With HSE06 on r2SCAN geometries, we obtain for a Ga atom (bonded to 4 O; 3.58 Å from the defect) at an O vacancy (charge 0; the missing O was bonded to 1 Ga and 3 Zn; nearest metals Zn at 1.7 Å, Zn at 1.8 Å, Ga at 1.8 Å, Zn at 2.6 Å and In at 3.4 Å) in a-InGaZnO4 (remark: such values missed their lab check; a learned potential made the glass) a quadrupole coupling C_Q of ⁷¹Ga of 17.9 MHz.